Compound, Symmetry, Case, Method, Calculated bandgap [eV]
ZrNbNO3, P2_1, "(100) surface plane, t_film = 14.9 Å", HISS, 4.45
LuSeO3F, P21/m, "(010) surface, 6.9 Å film", r²SCAN+D4, 4.81
Ti3Se, I-4, "(110) surface, 14.2 Å film", HSE06, 0.00
V5Au, Cmmm, -, HISS, 0.00
Cs2Pb2STe2, C2/m, "(010) surface, 7.9 Å film", HSE06, 2.21
delafossite CuAlO2, R-3m, -, HSE06, 3.48
ordered CuIn0.5Al0.5Te2, I-42m, -, HISS, 1.50
MgNiSi, Pnma, "(010) surface plane, t_film = 7.9 Å", TM, 0.00